DFT results

hexagonal zirconium monophosphide [P63/mmc, no. 194], dilute Mn solute | DFT-r2SCAN (remark: it replaces Zr) | solution enthalpy at the solid solubility limit: 0.47 eV | change in volume on solute incorporation: -1.9 Å³ per solute atom | solute magnetic moment: 4.1 μB
BaCu2GeS4 [P3121], Ba on Cu's site, in the growth that favours it most | r2SCAN with HSE06 band edges (remark: further charges may be stable) | defect formation energy of the +1 charge state for EF at the valence band edge: 1.41 eV | defect formation energy of the 0 charge state for EF at the valence band edge: 3.29 eV | defect formation energy of the -1 charge state for EF at the valence band edge: 5.00 eV
4H-carborundum, C interstitial | r2SCAN with HSE06 band edges | number of unpaired electrons (q = +2): 0.00 | number of unpaired electrons (q = +1): 1 | number of unpaired electrons (q = 0): 2 | number of unpaired electrons (q = -1): 1 | number of unpaired electrons (q = -2): 0.00
CaPb2P2 [P63/mmc] | r2SCAN+rVV10 | energy of exfoliation: 12.7 meV/Å² | E_exfoliation: 36 meV per atom | exfoliation energy from a more stable stacking: 23.3 meV/Å²